First-principles data

Crystal & Symmetry & System & Theory & Remark & Maximum zone-center phonon frequency (no LO-TO splitting) [1/cm] \\
\hline
ordered Sn$_{0.5}$Ge$_{0.5}$Se & - & sheet & CHGNet 0.3.0 (machine-learned potential) & without LO-TO splitting & 168 \\
cubic ZnLu$_2$S$_4$ & Fd$\bar{3}$m, #227 & - & MACE-MPA-0 (machine-learned potential) & without LO-TO splitting & 352 \\
trigonal MgGeNBi & P3m1, #156 & - & r²SCAN & without LO-TO splitting & 648 \\
tetragonal Al$_2$TiBi$_3$O$_9$ & P4/mmm, #123 & - & SevenNet-l3i5 (machine-learned potential) & without LO-TO splitting & 697 \\